Computed values

Crystal, Symmetry, System, observed, Theory, Remark, Result
CoPt3Ge4, Pm, +2.25% biaxial strain in the (001) plane, -, DFT-PBE, -, maximum first-shell Ge–neighbour separation r_max 2.966 Å; lattice strain perpendicular to the (001) planes -2.297 %
MgSnAs2, R3m, -, -, r²SCAN+D3(BJ), doubtful, N(E) within ~0.2 eV of E_F 0.033 states/eV per atom
L10 NiFe, P4/mmm, -1% biaxial strain in the (001) plane, -, DFT-PBE, -, lattice strain perpendicular to the (001) planes 0.976 %
CaMgPt6O8, Pm-3, -, -, DFT-PBEsol, -, N(E) within ~0.4 eV of E_F 0.201 states/eV per atom
HfZrSi2O8, Pmm2, -, -, SevenNet-l3i5 (machine-learned potential), -, formation energy -2.47 eV atom⁻¹
Ga5AlN6, R3, +1% uniaxial strain along [0001], -, DFT-r2SCAN, -, hole effective mass m_h* harmonically averaged over directions 0.548 m₀; ΔE vs. the undeformed cell 1.215 meV atom⁻¹; tension-positive uniaxial stress 3.620 GPa
MgAs2O6, Cmmm, -, -, MACE-MPA-0 (machine-learned potential), -, average volume per atom 10.2 Å³/atom
monoclinic GaAlO3, C2/m, -, -, DFT-PBEsol, -, formation energy -2.48 eV atom⁻¹
ZnZrI6, R3, -, -, GLLB-SC, -, calculated min. direct gap 2.525 eV
In3Ga2N3As2, Imm2, -, -, PET-OMAD-S (machine-learned potential), -, lowest ω_opt(Γ) (< 0 if imaginary) 12.78 cm^-1
AlTaO4, C2/m, -2% biaxial strain in the (001) plane, -, DFT-PBE, -, hole effective mass m_h* harmonically averaged over directions 2.401 m₀
NbO2, I41/amd, -, "NbO2 (I41/a): formation enthalpy -796.2 kJ/mol, or -2.751 eV/atom (298 K)", DFT-PBEsol, -, formation energy -2.63 eV atom⁻¹